DFT results

Ga2AlV3O12 [C2/m]
functional: r2SCAN+U
high-frequency dielectric constant: 4.94
lowest zone-center optical phonon frequency: 113 cm^-1
max. Gamma-point phonon frequency (incl. LO/TO splitting): 1064 cm^-1
ω_min of the polar optical modes: 153 cm^-1
zero-frequency birefringence: 3.34

Ba2HgF6 [P-3m1]
functional: r2SCAN0
high-frequency dielectric constant: 2.50
lowest zone-center optical phonon frequency: -131 cm^-1
max. Gamma-point phonon frequency (incl. LO/TO splitting): 449 cm^-1

Al2TaO4N [Pnma]
functional: r²SCAN
high-frequency dielectric constant: 4.22
lowest zone-center optical phonon frequency: 76 cm^-1
max. Gamma-point phonon frequency (incl. LO/TO splitting): 961 cm^-1

ordered W0.5Mo0.5S4 [Amm2]
functional: r²SCAN
high-frequency dielectric constant: 8.15

La2O2Te [P-3m1]
functional: r²SCAN
high-frequency dielectric constant: 5.88
lowest zone-center optical phonon frequency: 99 cm^-1
max. Gamma-point phonon frequency (incl. LO/TO splitting): 529 cm^-1

Mg3P2 [P-3m1]
functional: r2SCANh
high-frequency dielectric constant: 7.51
lowest zone-center optical phonon frequency: 148 cm^-1
max. Gamma-point phonon frequency (incl. LO/TO splitting): 426 cm^-1

In2Po2O7 [Fd-3m]
functional: r2SCANh
high-frequency dielectric constant: 5.91
lowest zone-center optical phonon frequency: -112 cm^-1
max. Gamma-point phonon frequency (incl. LO/TO splitting): 622 cm^-1

Na3Li(CN2)2 [R-3]
functional: r²SCAN
high-frequency dielectric constant: 2.56
frequency of the lowest-lying optical mode: 99 cm^-1
max. Gamma-point phonon frequency (incl. LO/TO splitting): 2092 cm^-1
dielectric factor 1/ε∞ − 1/ε0 in the Fröhlich coupling: 0.204

NdTiNbO6 [P3]
functional: r2SCANh
high-frequency dielectric constant: 4.42
lowest zone-center optical phonon frequency: 108 cm^-1
max. Gamma-point phonon frequency (incl. LO/TO splitting): 791 cm^-1

BeGaAsTe [P3m1]
functional: r²SCAN
high-frequency dielectric constant: 8.99

K3TaSeS3 [R3m]
functional: r²SCAN
high-frequency dielectric constant: 3.80

RbBa2TiO4F [I4/mcm]
functional: r²SCAN
high-frequency dielectric constant: 3.31
lowest zone-center optical phonon frequency: 57 cm^-1
max. Gamma-point phonon frequency (incl. LO/TO splitting): 793 cm^-1

MgTi2O5 [Cc]
functional: r²SCAN
high-frequency dielectric constant: 5.04
lowest zone-center optical phonon frequency: 130 cm^-1
max. Gamma-point phonon frequency (incl. LO/TO splitting): 874 cm^-1
ω_min of the polar optical modes: 130 cm^-1
zero-frequency birefringence: 1.39

BaTiOF4 [Cc]
functional: r2SCANh
high-frequency dielectric constant: 2.72
lowest zone-center optical phonon frequency: -47 cm^-1
max. Gamma-point phonon frequency (incl. LO/TO splitting): 923 cm^-1

perovskite ScVO3
functional: HSE06, on the structure from r2SCAN+U
high-frequency dielectric constant: 5.00

dittmarite-type KMgPO4·H2O
functional: r²SCAN
high-frequency dielectric constant: 2.43
lowest zone-center optical phonon frequency: 83 cm^-1
max. Gamma-point phonon frequency (incl. LO/TO splitting): 3602 cm^-1
mean infrared-active phonon frequency: 137 cm^-1

chalcopyrite ZnSiAs2 [I-42d]
functional: r2SCANh
high-frequency dielectric constant: 10.21
lowest zone-center optical phonon frequency: 83 cm^-1
max. Gamma-point phonon frequency (incl. LO/TO splitting): 417 cm^-1
lab value: electronic permittivity 10.308 (in the basal plane)

K2Hf3O6(O2) [C2/m]
functional: HSE06
high-frequency dielectric constant: 2.82
lowest zone-center optical phonon frequency: 71 cm^-1
max. Gamma-point phonon frequency (incl. LO/TO splitting): 956 cm^-1

manganotapiolite (MnTa2O6)
functional: HSE06, on the structure from r2SCAN+U
high-frequency dielectric constant: 4.81

V2O5 [P21/c]
functional: r2SCAN+U
high-frequency dielectric constant: 5.17
frequency of the lowest-lying optical mode: 61 cm^-1
max. Gamma-point phonon frequency (incl. LO/TO splitting): 1081 cm^-1
highest principal index of refraction: 2.49
largest principal Born effective charge of V: 9.11 e
lab value: V2O5 (Pmmn): electronic permittivity 4

zinc-blende GaAs [F-43m]
functional: r²SCAN
high-frequency dielectric constant: 11.64
lowest zone-center optical phonon frequency: 265 cm^-1
max. Gamma-point phonon frequency (incl. LO/TO splitting): 287 cm^-1
mean infrared-active phonon frequency: 265 cm^-1
lab value: electronic permittivity 10.92

Ga2O3 [Cmc21]
functional: r²SCAN
high-frequency dielectric constant: 3.01
lowest zone-center optical phonon frequency: 106 cm^-1
max. Gamma-point phonon frequency (incl. LO/TO splitting): 950 cm^-1
mean infrared-active phonon frequency: 202 cm^-1
lab value: Ga2O3 (β, C2/m): electronic permittivity 3.6

CaAl4O7 [C2/c]
functional: r²SCAN
high-frequency dielectric constant: 2.68
frequency of the lowest-lying optical mode: 108 cm^-1
max. Gamma-point phonon frequency (incl. LO/TO splitting): 1007 cm^-1
dielectric factor 1/ε∞ − 1/ε0 in the Fröhlich coupling: 0.258

Cs2Mg2(SO4)3 [P213]
functional: HSE06
high-frequency dielectric constant: 2.47
lowest zone-center optical phonon frequency: 52 cm^-1
max. Gamma-point phonon frequency (incl. LO/TO splitting): 1256 cm^-1